First-principles data

MgVO2 [C2/m]
functional: vdW-DF-C09
largest spin moment on one atom: 2.165 μB

CaLa5 [P4/mmm], Hf on the Ca site (HfCa), 1 of 4 replaced
functional: HSE06
density of states within about 0.4 eV of the Fermi level: 1.211 states/eV per atom

BaFeO6Os [P312]
functional: HSE06
remark: doubtful: the run may have ended in a false, metastable or unconverged electronic or spin state
largest spin moment on one atom: 1.242 μB

In8S7Se [Pm]
functional: HSE06
theoretical widest gap near the Fermi level: 2.324 eV
theoretical gap between filled and empty levels: 2.324 eV

GeHgK2Se4 [I-42m]
functional: PBEsol
elastic constant C33: 68.37 GPa
elastic constant C44: 6.93 GPa
Poisson's ratio (Hill average): 0.293
longitudinal speed of sound in a polycrystal: 2.712 km/s
transverse speed of sound in a polycrystal: 1.467 km/s
elastic Debye temperature: 162.5 K

CTe2Y4(001) surface [C2/m], 7.3 Å thick film
functional: r²SCAN
remark: doubtful: the average over energy may be far from the value at the Fermi level itself, and can even change the other way
density of states within about 0.2 eV of the Fermi level: 0.615 states/eV per atom

MoRu3Ti4 [P4/mmm], Nb on the Ti site (NbTi) (next to 8 Ru), 1 of 16 replaced
functional: PBEsol
substitution energy: 0.79 eV

Ag3Al4CuLa2 [P-4m2], Ga on the Al site (GaAl) (site 2 of 3), 25% Ga-doped
functional: HSE12s
density of states within about 0.4 eV of the Fermi level: 0.533 states/eV per atom